AlInPt2Cd4 (space group P-6m2, #187) by DFT (PBEsol) => elastic stiffness constant C33 181.6 GPa, elastic stiffness constant C44 39.71 GPa, Poisson's ratio (Hill) 0.332, polycrystalline longitudinal sound velocity 3.973 km s⁻¹, transverse acoustic velocity vT in polycrystalline form 1.994 km s⁻¹, Debye characteristic temperature from elastic data 249.5 K
Pb2Cs2O3 (space group I213, #199) by vdW-DF3-opt2 => volume per atom 26.5 Å³/atom
W6GeSi2 (space group P-62m, #189) by PET-OMat-S (machine-learned potential) => elastic stiffness constant C44 97.08 GPa, Poisson's ratio (Hill) 0.393, polycrystalline longitudinal sound velocity 4.636 km s⁻¹, transverse acoustic velocity vT in polycrystalline form 1.947 km s⁻¹, Debye characteristic temperature from elastic data 265.0 K
Sc6As2PSe3 (space group C2/m, #12) by OFR2 => volume per atom 19.7 Å³/atom